Within PBE+D3(BJ), a (100) film of Mg3H2Cl4 (about 7 Å thick (on the ordered crystal's own axes), with Br for the outermost Cl) is found to have a VBM depth below vacuum of 7.32 eV.
Within PBEsol, the (100) surface of CdBiS2Br (C2/m) (6.6 Å film) is found to have a VBM depth below vacuum of 4.90 eV.
the Fe3Sn (110) surface (No. 225) (film thickness 6.3 Å) was studied in PBEsol, where its near-Fermi-level density of states (DOS, window half-width ≈ 0.2 eV) equals 0.955 states/eV per atom, its spin polarisation in the vicinity of the Fermi level equals -44.27 % and its largest local spin magnetic moment μ_spin equals 2.516 μB.
SnZnSe2 (R3m) was studied in r2SCAN+D3(BJ) (remark: doubtful), where its electron band mass equals 0.37 m_e.
Measurements on Al0.25Ga0.75N (alloy, amorphous) find an optical gap of 4.1 eV (film, from transmission cutoff near 300 nm, UV-visible transmission). the Ga3AlN4 (11-20) surface (No. 156) (film thickness 7.9 Å) was studied in rev-vdW-DF2, where its calculated energy band gap equals 1.86 eV.
Within rev-vdW-DF2, the face-centered cubic rhodium metal (111) surface (film thickness 6.6 Å) is found to have a near-Fermi-level density of states (DOS, window half-width ≈ 0.2 eV) of 1.725 states/eV per atom.
A 2D sheet of TiPBr (No. 156) (1 monolayer) was studied in r2SCAN+D3(BJ), where its formation energy from the elements equals -0.95 eV per atom.
Within PET-OMAD-S+D3(BJ) (machine-learned potential), Sb2STe2 (No. 160) is found to have a formation energy from the elements of -0.17 eV per atom.